DFT results

1. In2AlAs3 (space group P63mc, hexagonal), (10-10) face, 7.3 Å thick film: hybrid DFT (HSE06) computed minimum direct band gap 1.613 eV
2. LiBa2CuP2 (space group P-6m2), (11-20) surface, 10.7 Å film: HLE16 computed minimum direct band gap 1.374 eV
3. CdZnS2 (space group Pmc21), (010) surface, 20.6 Å film: HISS computed minimum direct band gap 3.177 eV
4. scheelite-type BaWO4: HSE06@PBE computed minimum direct band gap 6.545 eV
5. MgCd2S3 (space group Cmc21, orthorhombic), (010) face, 10.6 Å thick film: hybrid DFT (HSE06) computed minimum direct band gap 3.007 eV
6. ilmenite-type ZnGeO3 (space group R-3, rhombohedral), (10-11) face, 8.2 Å thick film: HSEsol computed minimum direct band gap 3.528 eV
7. CsO3 (space group P21/c, monoclinic), (100) face, 11.6 Å thick film: hybrid DFT (HSE06) computed minimum direct band gap 0.625 eV
8. Sc2AsSb (space group P4/mmm), (110) surface, 11.2 Å film: hybrid DFT (HSE06) (remark: doubtful) computed minimum direct band gap 0.338 eV